DFT results

Crystal  Case  Theory  Remark  Result
atomic Cl adsorbed on Si-terminated NiSi2(111) precovered with 3.5 N(CH3)2 per nm²  1.15 nm² cell  RPBE//rev-vdW-DF2  the same calculation in rev-vdW-DF2 missed its lab check on clean surfaces  adsorption energy, with more negative values meaning stronger binding -2.86 eV; ΔE$_{ads}$ relative to the clean surface (positive = weaker adsorption) 0.35 eV
SiH$_2$I$_2$ adsorbed on the clean GaAs(110) surface  molecularly adsorbed at 0.74 per nm²  r2SCAN+rVV10  this method missed its lab check; at best metastable, as a reacted form is lower in r2SCAN+rVV10  E$_{ad}$ (negative values indicate attraction to the surface) -0.84 eV
HCOOH adsorbed on Si0.5Ge0.5(100), with OH on each dimer's Si and H on its Ge, on alternate sides of the row  coverage 0.82 per nm², intact  ωB97M-V//r2SCAN+rVV10  not checked against measurements; one random arrangement of the alloy  E$_{ad}$ (negative values indicate attraction to the surface) -0.77 eV
SiH2(NEt2)2 adsorbed on bare GaN(10-10)  molecularly adsorbed at 0.55 per nm²  rev-vdW-DF2//r2SCAN+rVV10  not checked against measurements; partly dissociated, with a bond stretched by over 18%  E$_{ad}$ (negative values indicate attraction to the surface) -3.37 eV
NH$_3$* on Ir(211) at an EtCp precoverage of 1.6 nm⁻²  1.82 nm² surface supercell  rev-vdW-DF2  this method missed its lab check on clean surfaces  adsorption energy, with more negative values meaning stronger binding -1.13 eV
BH$_3$ adsorbed on Rh(211) with an Cl precoverage of 5.6 nm⁻²  1.07 nm² surface supercell  rev-vdW-DF2  this method missed its lab check on clean surfaces  adsorption energy, with more negative values meaning stronger binding -1.94 eV; ΔE$_{ads}$ relative to the clean surface (positive = weaker adsorption) 0.80 eV
hexafluorobutadiene adsorbed on fluorinated anatase TiO2(101), with 5.2 terminal F and 5.2 bridging F per nm²  molecularly adsorbed at 0.86 per nm²  rev-vdW-DF2//r2SCAN+rVV10  not checked against measurements; the gap nearly closes, so it's sensitive to the cell and method  E$_{ad}$ (negative values indicate attraction to the surface) -0.31 eV
CH3I adsorbed on Al/Cu-terminated η2-CuAl(001) (axes b < c < a)  -  rev-vdW-DF2  this method missed its lab check  adsorption energy, with more negative values meaning stronger binding -0.60 eV; formation energy referenced to gas-phase CH$_4$, HI and H$_2$ 0.06 eV
SiH$_3$N(CH$_3$)$_2$ on Si-terminated C54 TiSi$_2$(111) with a preadsorbed chlorine density of 10.3 × 10¹⁴ atoms/cm²  1.36 nm² surface supercell  optB88-vdW//rev-vdW-DF2  the same calculation in rev-vdW-DF2 missed its lab check on clean surfaces; the surface itself rearranges; the layer rearranges into a lower form than its reference; it may split as it lands; the layer has a lower arrangement that the search missed; may include a further rebuilding of the surface  adsorption energy, with more negative values meaning stronger binding -0.62 eV
H2 adsorbed on Si-terminated MnP-type RhSi(011) (axes b < a < c) precovered with 12.6 Si per nm²  1.58 nm² cell  optB88-vdW//rev-vdW-DF2  the same calculation in rev-vdW-DF2 missed its lab check on clean surfaces; the search may have missed a lower arrangement of the layer  adsorption energy, with more negative values meaning stronger binding -0.09 eV; ΔE$_{ads}$ relative to the clean surface (positive = weaker adsorption) -0.02 eV
CH$_3$ adsorbed on (100)-oriented, Co/Si-terminated CoSi after prior adsorption of 8.5 Cl atoms per nm²  1.17 nm² surface supercell  r2SCAN+rVV10//rev-vdW-DF2  the same calculation in rev-vdW-DF2 missed its lab check on clean surfaces; the surface itself rearranges; the slab's lower magnetic state isn't used  adsorption energy, with more negative values meaning stronger binding -1.08 eV; ΔE$_{ads}$ relative to the clean surface (positive = weaker adsorption) 1.19 eV
SiMe4 adsorbed on hydroxylated bixbyite In2O3(111), with 3.4 bridging OH per nm²  molecularly adsorbed at 0.56 per nm²  rev-vdW-DF2//r2SCAN+rVV10  not checked against measurements  E$_{ad}$ (negative values indicate attraction to the surface) -0.46 eV
adsorbed cyclic C(CH$_2$CH$_3$)(SiI$_3$)CHCHCHCH on the CoSi$_2$(110) surface exposing both Co and Si  -  rev-vdW-DF2  this method missed its lab check  adsorption energy, with more negative values meaning stronger binding -1.22 eV; energy of formation from CH$_4$(g), SiH$_4$(g), HI(g) and H$_2$(g) 3.78 eV
BH$_3$ adsorbed on Mo(110) with an I precoverage of 6.2 nm⁻²  1.12 nm² surface supercell  rev-vdW-DF2  this method missed its lab check on clean surfaces  adsorption energy, with more negative values meaning stronger binding -2.00 eV; ΔE$_{ads}$ relative to the clean surface (positive = weaker adsorption) 0.97 eV
AlHBr$_2$ on Al-terminated D0₂₃-ZrAl$_3$(110)  -  RPBE//rev-vdW-DF2  the same calculation in rev-vdW-DF2 missed its lab check  adsorption energy, with more negative values meaning stronger binding -1.63 eV; reaction energy of formation from solid aluminum, gaseous HBr and gaseous H$_2$ -3.26 eV
adsorbed I atom on the Si-terminated NbSi$_2$(10$\bar{1}$2) surface precovered with 16.9 Nb atoms/nm²  1.53 nm² surface supercell  optB88-vdW//rev-vdW-DF2  the same calculation in rev-vdW-DF2 missed its lab check on clean surfaces; the surface itself rearranges; the layer rearranges into a lower form than its reference; the layer is metastable  adsorption energy, with more negative values meaning stronger binding -4.22 eV; ΔE$_{ads}$ relative to the clean surface (positive = weaker adsorption) -1.45 eV